* Ti3S3Se2Te (R3): r²SCAN+D3(BJ) DOS within ~0.2 eV of EF 0.258 states/eV per atom
* Nb4InZnC2 (P-6m2): r²SCAN DOS within ~0.2 eV of EF 0.385 states/eV per atom
* Mg4PtCu (I422): BLYP (remark: doubtful) DOS within ~0.2 eV of EF 0.457 states/eV per atom
* TaRu2Si (P4/mmm), in the WRu2Si lattice: rSCAN DOS within ~0.2 eV of EF 0.675 states/eV per atom, average Fermi velocity 5.049 10⁵ m/s
* TaPt (Pmma), [001] axis strained uniaxially by -1%: PBEsol DOS within ~0.2 eV of EF 0.796 states/eV per atom, average Fermi velocity 3.981 10⁵ m/s, elastic strain energy 1.829 meV per atom, uniaxial stress (tension positive) -3.665 GPa
* In3O4I (P4/mmm), in the Bi3O4I lattice: r²SCAN DOS within ~0.2 eV of EF 0.113 states/eV per atom
* Mn2FePb (P4/mmm): r²SCAN DOS within ~0.2 eV of EF 0.656 states/eV per atom, average Fermi velocity 4.599 10⁵ m/s, spin polarization around the Fermi energy -42.87 %, largest local spin magnetic moment μ_spin 3.752 μ_B
* In3Te4 (R-3m), [1-100] axis strained by +1.5%, remaining dimensions unchanged: HISS+SOC DOS within ~0.2 eV of EF 0.173 states/eV per atom